DFT results

Task: estimate the r²SCAN result for Ca2RhPdSn4 (Amm2).
Answer: bulk elastic modulus 69 GPa

Task: estimate the r²SCAN+rVV10 result for C12H8Cl2N2Pb (C2/c).
Answer: bulk elastic modulus 13 GPa